First-principles data

When an O atom (bonded to 2 Ga and 1 Zn; 2.88 Å from the defect) at an O vacancy (charge 0; the missing O was bonded to 3 In and 1 Ga; nearest metals In at 2.2 Å, Ga at 2.2 Å, In at 2.4 Å, In at 2.8 Å and In at 3.0 Å) in amorphous InGaZnO4 of low density (5.53 g/cm³) is calculated with LAK on r²SCAN geometries (remark: such values missed their lab check; a learned potential made the glass), the ¹⁷O quadrupolar coupling constant C_Q is 4.39 MHz.